Q: What does DFT (PBE) give for calcium titanium silicate (space group No. 15)?
A: The net moment is 0.00 μB per atom.

Q: What does r2SCAN+U give for Fe5V3O12 (space group R3)?
A: The net moment is 0.45 μB per atom.

Q: What does r2SCAN meta-GGA give for Tl₂PdBrF₃ (space group No. 38)?
A: The volume is 22.1 Å³ per atom.

Q: What does r2SCAN meta-GGA give for cesium hexafluorotantalate (space group No. 225)?
A: The net moment is 0.00 μB per atom.